Calculated properties

| Compound | Case | Functional | Remark | Result |
|---|---|---|---|---|
| β-Si3N4(10-10) with 4.5 × 10¹⁴ NH2/cm² and 4.5 × 10¹⁴ NH/cm² | etch step (*N)3SiF + HCl(g) → (*N)2SiClF + *NH (HCl breaking the Si-N back bond), cell area 1.32 nm² | HSE06-D3(BJ)//r2SCAN+rVV10 with a CCSD(T) cluster correction | r2SCAN+rVV10 missed its lab check on barriers; a higher saddle may lie on the way; a proton is already shared or passed in the adsorbed state | barrier height ΔE‡ above the adsorbed pre-reaction complex 2.29 eV |
| amorphous SiO2 with a surface OH density of 4.1 nm⁻² | etch step (*O)2SiF2 + HCl(g) + NH3(g) → (*O)SiClF2 + *OH + NH3(g) (HCl breaking the Si-O back bond, with NH3 as the proton's relay; once the site has reacted with 1 HF), site: Si, initial bonds: F 1.57 Å, F 1.58 Å, O 1.60 Å, O 1.61 Å, bond broken: 1.61 Å, cell area: 1.45 nm² | r2SCAN+rVV10 | this method missed its lab check on barriers; a higher saddle may lie on the way; a proton is already shared or passed in the adsorbed state; one patch of a glass that a learned potential made; one site of one small amorphous model; the saddle covers only a later part of the step; the surface is metastable, as it has a lower form | barrier height ΔE‡ above the adsorbed pre-reaction complex 1.37 eV; effective barrier (largest energy rise from an earlier to a later state along the pathway, including desorption) 1.97 eV |
| hydrogen-terminated silicon (110) with one Si-H bond per top-layer atom | etch step (*Si)(*SiH)Si(OH)2 + HF(g) → (*Si)SiF(OH)2 + *SiH2 (HF breaking the Si-Si chain bond; once the site has reacted with 1 H2O), cell area 1.25 nm² | HSE06-D3(BJ)//r2SCAN+rVV10 with a ωB97M-V cluster correction | r2SCAN+rVV10 missed its lab check on barriers | barrier height ΔE‡ above the adsorbed pre-reaction complex 1.80 eV; E(TS) − E(separated reactants) 1.30 eV; reverse barrier height 1.96 eV |
| otherwise H-covered diamond(001)-2×1 | reaction CH3* + H* → CH4(g) (recombinative desorption) at the two atoms of one dimer (C-CH3 and C-H), 1.01 nm² supercell | rev-vdW-DF2//r2SCAN+rVV10 | r2SCAN+rVV10 missed its lab check on barriers; a higher saddle may lie on the way; the saddle covers only part of the step | reaction barrier 3.97 eV; E_a,rev (from adsorbed products) 1.27 eV |
| bare InN(10-10) | reaction In(CH3)3(g) → In(CH3)2* + CH3* (dissociative adsorption; In(CH3)2 goes to the N atom and CH3 to the In atom) at two top atoms that face each other across a trough (bare In and bare N), 1.61 nm² supercell | r2SCAN+rVV10 | this method missed its lab check on barriers; no saddle was found; the barrier from the intact adsorbed state is unknown | activation energy from the start of the reaction path 0.00 eV |
| otherwise clean GaN(10-10) | reaction N2H4(g) + C2H5* → N2H3* + C2H6(g) (exchange with a surface group; the molecule's H atom bonds to the surface group's C atom, and the rest of the molecule stays on the surface) at a surface Ga atom, a neighbouring N bears H, 1.32 nm² cell | r2SCAN+rVV10 | not checked against measurements | ΔE‡ (from the adsorbed state) 2.04 eV; apparent activation energy (TS relative to the separated reactants) -0.13 eV; E_a,rev (from adsorbed products) 0.82 eV |
| mono-H-terminated Ge(100)-(2×1) (one H bonded to each dimer atom) | etch step (*Ge)2(*GeH)GeF + F(g) → (*Ge)(*GeH)GeF2 + *Ge• (F• breaking the Ge-Ge back bond), 1.28 nm² supercell | RPBE//r2SCAN+rVV10 | r2SCAN+rVV10 missed its lab check on barriers; a barrierless path may exist; a lower path may exist; its electronic state is in doubt; semilocal DFT tends to lower or remove radicals' barriers; the etchant has already bound at the start; the saddle may be that of another motion | activation energy from the initial state 0.06 eV; energy of the transition state relative to the isolated reactants -2.85 eV |
| bare monoclinic HfO2(-111) | reaction ZnEt2 → ZnEt* + Et* (dissociative adsorption), 1.31 nm² cell | RPBE//r2SCAN+rVV10 | r2SCAN+rVV10 missed its lab check on barriers; a higher saddle may lie on the way; a lower path may exist | intrinsic activation energy (adsorbed state to transition state) 0.28 eV; ΔE‡ relative to separated reactants 0.81 eV; activation barrier for the reverse reaction 0.20 eV; overall kinetic barrier (largest E_later − E_earlier over all pairs of states) 0.81 eV |
| adsorbate-free (10-10) surface of wurtzite-type ZnO | reaction SiH3(NiPr2) → SiH3* + NiPr2* (dissociative adsorption), 1.34 nm² supercell | RPBE//r2SCAN+rVV10 | r2SCAN+rVV10 missed its lab check on barriers; a barrierless path may exist; a lower path may exist; other bonds change too; the path was followed in a higher electronic state | activation barrier relative to an intermediate 0.41 eV; apparent activation energy (TS relative to the separated reactants) 0.91 eV; back-reaction barrier (largest minimum-to-saddle climb) 0.50 eV; overall kinetic barrier (largest cumulative energy climb between any state and a later one) 0.91 eV |
| H-covered Si(001)-(2×1) with rebonded SB step edges, apart from the reacting sites | reaction Cl* + H* → HCl(g) (recombinative desorption) at the two atoms of the upper terrace's last dimer (Ge-Cl and Ge-H), 4.73 nm² supercell | HSE06-D3(BJ)//r2SCAN+rVV10 with a ωB97M-V cluster correction | r2SCAN+rVV10 missed its lab check on barriers; no saddle was found | reaction barrier 2.25 eV |
| otherwise clean InAs(110) | reaction PH3(g) + Cl* → PH2* + HCl(g) (exchange with a surface group; the molecule's H atom bonds to the surface group's Cl atom, and the rest of the molecule stays on the surface) at a surface In atom, a neighbouring As bears H, 1.57 nm² cell | rev-vdW-DF2//r2SCAN+rVV10 | not checked against measurements; no saddle was found; the barrier may be largely the molecule's release from another site | ΔE‡ (from the adsorbed state) 1.68 eV |